LDA gives Ba2SrCaZr4O12 [I4/mmm] (remark: doubtful: it includes the strain energy of another functional's geometry) a heat of formation of -3.62 eV atom⁻¹.

PBEsol predicts that ordered Al1.5In4.5S7 [Pm, no. 6] has a heat of formation of -0.63 eV atom⁻¹.

PET-OMAD-S (machine-learned potential) predicts that Ga1 In2 N6 Sc3 [P3m1, no. 156] has a heat of formation of -0.98 eV atom⁻¹.

PBE+D3(BJ) predicts that HfTe2 (hafnium ditelluride) [P-3m1, no. 164] has a heat of formation of -0.82 eV atom⁻¹.

PBE+D3(BJ) gives a 2D sheet of YCl (yttrium monochloride) [R-3m, no. 166] (1L nanosheet) a heat of formation of -1.52 eV atom⁻¹.

r²SCAN gives ordered Sr0.5Ca0.5RuO3 [I-42m, no. 121] (remark: doubtful: it includes the strain energy of another functional's geometry) a heat of formation of -2.03 eV atom⁻¹.

LDA predicts that ordered Zn0.5Cd2.5WN4 [P1, no. 1] (remark: doubtful: it includes the strain energy of another functional's geometry) has a heat of formation of -0.41 eV atom⁻¹.

PBE+D3 gives ordered InSe0.5S0.5 [R3m, no. 160] (remark: doubtful: it includes the strain energy of another functional's geometry) a heat of formation of -0.56 eV atom⁻¹.

PET-MAD-S 1.6 (machine-learned potential) gives Al5 W1 [P6_322, no. 182] a heat of formation of -0.18 eV atom⁻¹.

PBEsol gives As1 Bi1 Ga1 In1 [R3m, no. 160] a heat of formation of 0.00 eV atom⁻¹.

LDA gives a sheet of W2MoS3Se3 [Cm] (1 layer) a heat of formation of -0.79 eV atom⁻¹.

MS2 predicts that Pt2SSe3 [P2/m] (remark: doubtful: it includes the strain energy of another functional's geometry) has a heat of formation of -0.33 eV atom⁻¹.

PBE+D3(BJ) gives a 2D sheet of CuInTe2 (copper indium telluride) [P-4m2, no. 115] (1L nanosheet) a heat of formation of 0.08 eV atom⁻¹.

revPBE+D3(BJ) gives ordered Cd0.5Zn0.5Se [R3m, no. 160] (remark: doubtful: it includes the strain energy of another functional's geometry) a heat of formation of -0.54 eV atom⁻¹.

PBE predicts that As1 Ge1 P1 Zn1 [R3m, no. 160] has a heat of formation of -0.07 eV atom⁻¹.

BLYP predicts that CuAlHfTiO6 [R3] has a heat of formation of -2.81 eV atom⁻¹.

MACE-MPA-0 (machine-learned potential) predicts that Al3 N2 P2 Y1 [Cm, no. 8] has a heat of formation of -0.96 eV atom⁻¹.

revPBE predicts that Cs2SnBr2I4 [I4/mmm] (remark: doubtful: it includes the strain energy of another functional's geometry) has a heat of formation of -1.06 eV atom⁻¹.

rev-vdW-DF2 gives a sheet of W3Se5S a heat of formation of -0.54 eV atom⁻¹.

LDA gives As1 Ga6 In6 P9 Sb2 [Pm, no. 6] (remark: doubtful: it includes the strain energy of another functional's geometry) a heat of formation of -0.22 eV atom⁻¹.

MACE-MPA-0 (machine-learned potential) predicts that Sc4MgZnO8 [F-43m] has a heat of formation of -3.24 eV atom⁻¹.

LDA gives C1 N1 Ti1 Zr1 [P4/mmm, no. 123] (remark: doubtful: it includes the strain energy of another functional's geometry) a heat of formation of -1.45 eV atom⁻¹.

PBEsol gives Ta2O5 [Pmmn] a heat of formation of -2.85 eV atom⁻¹. Experimentally, Ta2O5 (β, orthorhombic) has a formation enthalpy of -2045.3 kJ/mol.

PBE gives NiAs-type AlAs [P63/mmc] (remark: doubtful: it includes the strain energy of another functional's geometry) a heat of formation of -0.24 eV atom⁻¹. Measurements on AlAs (cubic, F-43m) find a formation enthalpy of -0.6027 eV/atom (298 K).

PBE predicts that Ca4 O12 S1 Se3 [Pm, no. 6] has a heat of formation of -1.95 eV atom⁻¹.

PET-OMat-S (machine-learned potential) gives P4 Tl1 Y3 Zn1 [P-43m, no. 215] a heat of formation of -0.82 eV atom⁻¹.

PBEsol predicts that ordered NiGe0.5Si0.5 [P2_1, no. 4] has a heat of formation of -0.35 eV atom⁻¹.

PET-OMat-S (machine-learned potential) gives rock salt strontium telluride [Fm-3m, no. 225] a heat of formation of -1.75 eV atom⁻¹.

PBEsol gives La2LuScO6 [R3] a heat of formation of -3.48 eV atom⁻¹.

PET-OMAD-S (machine-learned potential) gives C6 Nb1 Ta5 [Pmmm, no. 47] a heat of formation of -0.68 eV atom⁻¹.

SCAN predicts that SiO2 (silica) [Pna2_1, no. 33] (remark: doubtful: it includes the strain energy of another functional's geometry) has a heat of formation of -3.07 eV atom⁻¹. Experiment gives SiO2 (α-tridymite) a formation enthalpy of -909.06 kJ/mol (298 K).

rev-vdW-DF2 predicts that NiPtO4 [P2/m] has a heat of formation of -0.71 eV atom⁻¹.